DFT results

Ta5Ru6In in P2/m; r²SCAN; volume-normalised absorption cross-section of a small spherical particle in water over 400–700 nm: 7.6 μm²/μm³; volume-normalised absorption cross-section of a small spherical particle in water over 700–1350 nm: 4.3 μm²/μm³
Co2HTeO6 in P1; r2SCAN+U shifted to the HSE06 gap; direct absorption edge (α = 1 μm⁻¹): 3.97 eV; theoretical excess of the optical onset over the energy gap: 0.11 eV; direct absorption edge (α = 10 μm⁻¹): 4.09 eV; direct contribution to the absorption coefficient at 589 nm: 0.00 per μm; limiting efficiency of a 0.5-micrometre-thick solar cell based on the direct absorption spectrum: 0.0 %
NiAl2Si in Pnma; r²SCAN; abs(C_Q) for Al: 8.35 MHz; highest Al NQR frequency: 2.32 MHz; electric field gradient V_zz at Si: 1.76 ×10²¹ V/m²; η_Q(Si): 0.94
V5Fe6Zn in Immm; r²SCAN; volume magnetization μ_0M: 0.48 T; spin polarization at the Fermi level: -13 %